{"compound": "Si-O cleavage by aqueous HF/H3PO4 in a Si(OSiH3)(OH)F-OSiH3 cluster representing SiO2", "system": "associative route in 1 M pre-associated etchant with 3 extra explicit solvent waters", "method": "ωB97M-V/C-PCM//B3LYP-D4", "remark": "this method missed its lab check; a structure keeps a stray imaginary mode", "G_rel of the 1st intermediate (adduct, T = 25 °C, referenced to separated reactants) [kJ/mol]": 29.4}